Computed values

amorphous InGaZnO<sub>4</sub> quenched at 3 K/ps, Ga atom (neighbours O at 1.82, 1.87 and 1.88 Å; H at 1.53 Å; nearest metal Ga at 3.02 Å; 1.53 Å from the defect) at an O vacancy holding one H (charge -1; as H on metal; the missing O was bonded to 1 In and 2 Ga; nearest metals Ga at 1.6 Å, In at 1.6 Å, Ga at 2.2 Å, In at 3.1 Å and Ga at 3.6 Å) | r²SCAN (remark: not checked against measurements; a learned potential made the glass; metals trap two of the electrons, and in HSE06 such forms are almost never as stable as charge +1; without the cell's charged background, about 0.2 eV higher per unit of positive charge; with the core hole its sign may differ) | initial-state Ga 1s binding-energy shift (relative to its element's mean in the defect-free film): -0.41 eV | initial-state Ga 1s binding-energy shift (relative to the same atom without the defect): -0.44 eV
In-Ga-Zn oxide (amorphous, 1:4:1 metal atomic ratio), Ga atom (bonded to 4 O; 2.92 Å from the defect) at interstitial H (charge -1; as H on metal; nearest metals Ga at 1.5 Å, Zn at 1.7 Å, Ga at 2.9 Å, Ga at 3.3 Å and Ga at 3.4 Å) | r²SCAN (remark: not checked against measurements; a learned potential made the glass; usually not the lowest form at this charge; without the cell's charged background, about 0.2 eV higher per unit of positive charge; with the core hole its sign may differ) | initial-state Ga 1s binding-energy shift (relative to its element's mean in the defect-free film): 0.18 eV | initial-state Ga 1s binding-energy shift (relative to the same atom without the defect): 0.01 eV
In-Ga-Zn oxide (amorphous, 1:3:2 metal atomic ratio), Ga atom (with a share of the trapped electrons; neighbours O at 1.83, 1.88 and 1.95 Å; nearest metal Ga at 2.87 Å; 1.61 Å from the defect) at an O vacancy (charge 0; the missing O was bonded to 2 Ga and 1 Zn; nearest metals Ga at 1.6 Å, Ga at 1.7 Å, Zn at 1.8 Å, Ga at 3.7 Å and Zn at 3.9 Å) | r²SCAN (remark: not checked against measurements; a learned potential made the glass; with the core hole its sign may differ) | initial-state Ga 1s binding-energy shift (relative to its element's mean in the defect-free film): 0.13 eV | initial-state Ga 1s binding-energy shift (relative to the same atom without the defect): 0.43 eV
amorphous In-Ga oxide (In:Ga = 1:5), Ga atom (bonded to 5 O; 2.67 Å from the defect) at an O vacancy holding two H (charge 0; as two H on metals; the missing O was bonded to 1 In and 3 Ga; nearest metals Ga at 2.1 Å, Ga at 2.1 Å, In at 2.3 Å, Ga at 2.8 Å and In at 3.5 Å) | r²SCAN (remark: not checked against measurements; a learned potential made the glass; with the core hole its sign may differ) | initial-state Ga 1s binding-energy shift (relative to its element's mean in the defect-free film): 0.11 eV | initial-state Ga 1s binding-energy shift (relative to the same atom without the defect): -0.10 eV
amorphous gallium-zinc oxide (1:2 Ga:Zn), Ga atom (with a share of the trapped electrons; neighbours O at 1.85, 1.91 and 1.99 Å; nearest metal Ga at 2.42 Å; 1.72 Å from the defect) at an O vacancy (charge 0; the missing O was bonded to 2 Ga and 2 Zn; nearest metals Ga at 1.6 Å, Ga at 1.7 Å, Zn at 2.6 Å, Zn at 2.8 Å and Zn at 3.3 Å) | r²SCAN (remark: not checked against measurements; a learned potential made the glass; includes a lasting rearrangement of the glass; with the core hole its sign may differ) | initial-state Ga 1s binding-energy shift (relative to its element's mean in the defect-free film): 0.20 eV | initial-state Ga 1s binding-energy shift (relative to the same atom without the defect): -0.38 eV
amorphous indium-gallium oxide (1:2 In:Ga), Ga atom (bonded to 5 O; 3.11 Å from the defect) at interstitial H (charge -1; as H on metal; nearest metals Ga at 1.5 Å, In at 3.0 Å, In at 3.0 Å, Ga at 3.1 Å and Ga at 3.2 Å) | r²SCAN (remark: not checked against measurements; a learned potential made the glass; usually not the lowest form at this charge; without the cell's charged background, about 0.2 eV higher per unit of positive charge; with the core hole its sign may differ) | initial-state Ga 1s binding-energy shift (relative to its element's mean in the defect-free film): 0.05 eV | initial-state Ga 1s binding-energy shift (relative to the same atom without the defect): 0.00 eV
amorphous gallium-zinc oxide (5:1 Ga:Zn), Ga atom (bonded to 5 O; 3.98 Å from the defect) at an O vacancy holding one H (charge -1; as H on metal; the missing O was bonded to 3 Ga; nearest metals Ga at 1.5 Å, Ga at 1.7 Å, Ga at 2.1 Å, Ga at 3.2 Å and Ga at 3.4 Å) | r²SCAN (remark: not checked against measurements; a learned potential made the glass; metals trap two of the electrons, and in HSE06 such forms are almost never as stable as charge +1; without the cell's charged background, about 0.2 eV higher per unit of positive charge; with the core hole its sign may differ) | initial-state Ga 1s binding-energy shift (relative to its element's mean in the defect-free film): -0.21 eV | initial-state Ga 1s binding-energy shift (relative to the same atom without the defect): -0.30 eV
amorphous gallium-zinc oxide (2:1 Ga:Zn), Ga atom (bonded to 4 O; 3.69 Å from the defect) at an O vacancy holding one H (charge +1; as H on metal; the missing O was bonded to 3 Ga; nearest metals Ga at 1.8 Å, Ga at 2.0 Å, Ga at 2.3 Å, Ga at 3.3 Å and Zn at 3.4 Å) | r²SCAN (remark: not checked against measurements; a learned potential made the glass; without the cell's charged background, about 0.2 eV higher per unit of positive charge; with the core hole its sign may differ) | initial-state Ga 1s binding-energy shift (relative to its element's mean in the defect-free film): -0.16 eV | initial-state Ga 1s binding-energy shift (relative to the same atom without the defect): 0.11 eV